Compound; Space group; System; Functional; Remark; Result; experiment
Cs3KCl4; Pm-3m; -; PET-MAD-S 1.6 (machine-learned potential); -; "GH 7.36 GPa; E_Hill 18.97 GPa; maximum phonon frequency at Γ (simulation cell) 126.6 cm⁻¹; mixing enthalpy with respect to Fm3̄m KCl and Fm3̄m CsCl 32.63 meV/atom; Poisson's ratio νH in the Hill approximation 0.288; aggregate compressional wave velocity VP 2.883 km/s"; -
L10 NiFe(110) surface; P4/mmm, tetragonal; d_slab = 8.7 Å; PBEsol; -; specific surface energy 2.76 J m⁻²; -
orthorhombic Ti₂CrN₃(001) surface; Immm, orthorhombic; d_slab = 17.5 Å; PBEsol; -; magnetic moment per atom 0.34 μB/atom; -
orthorhombic Hf₂Ta₂WC₅; Imm2, orthorhombic; -; PBEsol; -; "electronic DOS in a window of about ±0.4 eV centered on the Fermi energy 0.295 states/eV per atom; mixing enthalpy with respect to Immm Ta₄WC₅ and Immm Hf₄WC₅ -13.27 meV/atom"; -
rhombohedral Zn₃NiTiSiO₈; R3m, rhombohedral; -; PBE; -; max. atomic spin moment ms 1.549 μ_B; -
MnZnS2; P3m1; (11-20) surface, 7.7 Å film; r2SCAN; not the ground state; magnetic moment per atom 1.25 μB/atom; -
1T-HfS2; P-3m1; sheet, 3 layers; HSE06@PBE; -; calculated band gap 2.13 eV; HfS2 (P-3m1): band gap = 1.96 eV (n-type)
rhombohedral YSc₅In₂N₈; R3m, rhombohedral; substitutional C on the N site (site 7 of 8), substituted fraction x = 1/24; r2SCAN; -; ΔE_sub 3.69 eV; -
Fe6Ni2As3P; Pm; -; MACE-MPA-0 (machine-learned potential); -; "transverse sound velocity vt of the polycrystalline aggregate 2.295 km/s; Debye temperature ΘD from the average sound velocity 333.8 K"; -
TiGeO4; Cmmm; (100) surface, 12.8 Å film; RPBE; doubtful: it includes the strain energy of another functional's geometry; specific surface energy 0.22 J m⁻²; -
monoclinic ScNbS₂Se₂; Pm, monoclinic; -; PBE+D3(BJ); -; "lattice parameter a 5.772 Å; length of lattice vector b 3.527 Å; cell parameter along the c axis 6.230 Å; mass per unit volume 4.713 g/cm^3; mean NN distance 2.502 Å; Sc–neighbour distance averaged over the 6 closest atoms 2.596 Å"; -
orthorhombic ZrTiN(100) surface; Cmmm, orthorhombic; d_slab = 6.9 Å; PBEsol; -; "mean NN distance 2.102 Å; slab thickness d between the centres of the outermost atoms 5.973 Å; shortest interatomic distance 1.989 Å"; -